Crystal, Case, Functional, Remark, Result
SiO2 layer on the 4H-SiC(11-20) surface, Si atom (bonded to 3 C at 1.86 to 1.97 Å; 1.8 Å from the defect's centre; 7.1 Å into the 4H-SiC from the interface) at a C vacancy (charge 0; 6.9 Å into the 4H-SiC from the interface) in a stack, r2SCAN ΔSCF on HSE06 geometries, atoms' shifts narrowly missed their lab check; one small model of the interface; the frozen core made Si's shifts 12% too large in test molecules, Si 2p BE shift vs. the same atom without the defect -0.41 eV
Si2N2O on (001) silicon, Si atom (bonded to 1 O at 1.66 Å and 3 Si at 2.41 to 2.47 Å; 1.4 Å from the defect's centre; 0.6 Å into the Si from the interface) at an O vacancy (charge 0; 0.1 Å into the Si from the interface) in a stack, PBEsol ΔSCF on HSE06 geometries, atoms' shifts narrowly missed their lab check; one small model of the interface; the frozen core made Si's shifts 12% too large in test molecules, "Si 2p BE shift vs. the same atom without the defect -0.49 eV; initial-state component of the Si 2p CLS vs. the same atom in the defect-free cell -0.16 eV; ΔEB^final(Si 2p), screening term only, vs. the same atom without the defect -0.33 eV"
Si4O5N2 on (001) silicon, Si atom (bonded to 1 N at 1.74 Å and 3 Si at 2.34 to 2.51 Å; bonded to the added N; 1.1 Å into the Si from the interface) at an O vacancy with added NH (charge 0; 0.2 Å into the amorphous Si4O5N2 from the interface) in a stack, r2SCAN ΔSCF on HSE06 geometries, atoms' shifts narrowly missed their lab check; one small model of the interface; the frozen core made Si's shifts 12% too large in test molecules, Si 2p BE shift (zero at the mean line inside defect-free Si) 0.63 eV
orthorhombic Hf0.5Zr0.5O2(100)/amorphous SiO2 stack, Si atom (bonded to 4 O at 1.58 to 1.78 Å; 2.6 Å from the defect's centre; 4.9 Å into the amorphous SiO2 from the interface) at an O vacancy (charge +2; 3.0 Å into the amorphous SiO2 from the interface) in a stack, r2SCAN ΔSCF on HSE06 geometries, atoms' shifts narrowly missed their lab check; one small model of the interface; the alloy is an ordered stand-in; the frozen core made Si's shifts 12% too large in test molecules, silicon 2p binding energy minus its average over the interior of the amorphous SiO2 lacking the defect 1.98 eV
amorphous SiO2 on monolayer MoS2, Si atom (bonded to 3 O at 1.61 to 1.66 Å and 1 Si at 2.35 Å; 1.3 Å from the defect's centre; 2.0 Å into the amorphous SiO2 from the interface) at an O vacancy (charge 0; 1.8 Å into the amorphous SiO2 from the interface) in a stack, PBEsol ΔSCF on HSE06+D3(BJ) geometries, atoms' shifts narrowly missed their lab check; one small model of the interface; the frozen core made Si's shifts 12% too large in test molecules, "silicon 2p binding energy minus its average over the interior of the amorphous SiO2 lacking the defect -1.11 eV; Si 2p binding energy shift due to initial-state effects, relative to the line averaged over the interior of the amorphous SiO2 before the defect is introduced -0.45 eV; total minus initial-state Si 2p BE shift, both measured from the mean line inside the amorphous SiO2 with the defect absent -0.66 eV"
monoclinic HfO2(001) on amorphous SiO2, Si atom (bonded to 3 O at 1.68 to 1.71 Å and 1 Hf at 2.86 Å; 1.3 Å from the defect's centre; 0.6 Å into the amorphous SiO2 from the interface) at an O vacancy (charge -1; spin moment 1 μB; 0.6 Å into the amorphous SiO2 from the interface) in a stack, HSE06 ΔSCF, atoms' shifts narrowly missed their lab check; one small model of the interface; the mean of any spin-split line; the frozen core made Si's shifts 12% too large in test molecules, silicon 2p binding energy minus its average over the interior of the amorphous SiO2 lacking the defect -2.61 eV
amorphous SiO2 on amorphous InGaZnO4 (model 2), Si atom (bonded to 4 O at 1.58 to 1.79 Å; 5.2 Å from the defect's centre; 4.5 Å into the amorphous SiO2 from the interface) at an O vacancy with added 2 H (charge +4; 0.2 Å into the amorphous SiO2 from the interface) in a stack, r2SCAN ΔSCF on HSE06 geometries, atoms' shifts narrowly missed their lab check; one small model of the interface; atoms move off their sites; the passivant doesn't stay bonded at the defect; the frozen core made Si's shifts 12% too large in test molecules, silicon 2p binding energy minus its average over the interior of the amorphous SiO2 lacking the defect 2.27 eV
HfO2/SiO2 on Si0.5Ge0.5(001) strained to Si, Si atom (bonded to 2 Si at 2.40 to 2.44 Å and 1 Ge at 2.46 Å; 0.0 Å from the defect's centre; 0.2 Å into the Si0.5Ge0.5 from the Si0.5Ge0.5/SiO2 interface at the channel's upper face) at a Si dangling bond (backed by two Si and one Ge) (charge -1; 0.2 Å into the Si0.5Ge0.5 from the Si0.5Ge0.5/SiO2 interface at the channel's upper face) in a stack, r2SCAN ΔSCF on HSE06 geometries, atoms' shifts narrowly missed their lab check; one small model of the interface; the alloy is an ordered stand-in; the frozen core made Si's shifts 12% too large in test molecules, Si 2p BE shift vs. the same atom without the defect -1.35 eV